First-principles data

[HSE06] NaTmS2O8 in P21/m, (010) surface, 3.4 Å film: conduction band minimum below the vacuum level = 4.59 eV
[HSE06] AgInSeTe in P2₁, monoclinic: theoretical band gap = 0.63 eV